DFT results

[DFT-PBEsol] strontium platinum silicide (SrPt2Si) (P6_222, no. 180) (remark: without LO-TO splitting): highest Γ-point phonon frequency = 470 cm-1
[PET-MAD-S 1.6 (machine-learned potential)] FrInO2 (I-42d) (remark: without LO-TO splitting): highest Γ-point phonon frequency = 665 cm-1
[PET-MAD-S 1.6 (machine-learned potential)] cesium thallium antimonide (Cs2TlSb) (P2_1/m, no. 11) (remark: without LO-TO splitting): highest Γ-point phonon frequency = 115 cm-1
[DFT-PBEsol] intermetallic TiAu9 (C2/m, no. 12) (remark: without LO-TO splitting): highest Γ-point phonon frequency = 206 cm-1
[DFT-PBEsol] ordered Zr0.8Ti0.2N (I4/m, no. 87) (remark: without LO-TO splitting): highest Γ-point phonon frequency = 544 cm-1
[MACE-MPA-0 (machine-learned potential)] Mg3Pd3Ga2 (Cmcm) (remark: without LO-TO splitting): highest Γ-point phonon frequency = 286 cm-1
[DFT-PBEsol] BaPbHgO2Br2 (Cm) (remark: without LO-TO splitting): highest Γ-point phonon frequency = 560 cm-1
[PET-MAD-S 1.6+D3(BJ) (machine-learned potential)] Bi2Sb2S3Te3 (P2/m) (remark: without LO-TO splitting): highest Γ-point phonon frequency = 245 cm-1
[DFT-PBEsol] intermetallic YCuBi2 (P4/nmm, no. 129) (remark: without LO-TO splitting): highest Γ-point phonon frequency = 152 cm-1
[DFT-PBEsol] intermetallic Fe9PtPd2 (P-3m1, no. 164) (remark: without LO-TO splitting): highest Γ-point phonon frequency = 294 cm-1
[PET-OMat-S (machine-learned potential)] intermetallic NbRhCuIn (F-43m, no. 216) (remark: without LO-TO splitting): highest Γ-point phonon frequency = 178 cm-1
[DFT-PBEsol] intermetallic MgZr2Mo (P4/mmm, no. 123) (remark: without LO-TO splitting): highest Γ-point phonon frequency = 255 cm-1
[DFT-PBEsol] iron cobalt silicide (Fe2Co5Si) (Pbam, no. 55) (remark: without LO-TO splitting): highest Γ-point phonon frequency = 407 cm-1
[DFT-PBEsol] intermetallic Mn2FePtNi2 (P4mm, no. 99) (remark: without LO-TO splitting): highest Γ-point phonon frequency = 274 cm-1
[rigid-ion Morse (force field)] Al2 O7 Si2 (P2_1/c, no. 14) (remark: without LO-TO splitting): highest Γ-point phonon frequency = 1087 cm-1
[DFT-PBEsol] intermetallic HfZr2Ag (P4/mmm, no. 123) (remark: without LO-TO splitting): highest Γ-point phonon frequency = 181 cm-1
[MEAM (force field)] intermetallic Mn2Fe (C2/c, no. 15) (remark: without LO-TO splitting): highest Γ-point phonon frequency = 236 cm-1
[DFT-PBEsol] yttrium aluminum carbide (YAlC) (Cmcm, no. 63) (remark: without LO-TO splitting): highest Γ-point phonon frequency = 608 cm-1
[SevenNet-l3i5+D3(BJ) (machine-learned potential)] Ba1 O5 Se2 (C2/c, no. 15) (remark: without LO-TO splitting): highest Γ-point phonon frequency = 834 cm-1
[PET-OMat-S (machine-learned potential)] sodium calcium phosphide (NaCaP) (F-43m, no. 216) (remark: without LO-TO splitting): highest Γ-point phonon frequency = 224 cm-1
[vdW-DF-C09] ordered Hg0.5Zn0.5S (Pmc2_1, no. 26) (remark: without LO-TO splitting): highest Γ-point phonon frequency = 331 cm-1
[DFT-PBEsol] CoCu2 (P2/m) (remark: without LO-TO splitting): highest Γ-point phonon frequency = 278 cm-1
[PET-OMAD-S (machine-learned potential)] ZrTa2Nb3 (P4/mmm) (remark: without LO-TO splitting): highest Γ-point phonon frequency = 190 cm-1
[PET-OMat-S (machine-learned potential)] TiCoGe (P63mc) (remark: without LO-TO splitting): highest Γ-point phonon frequency = 284 cm-1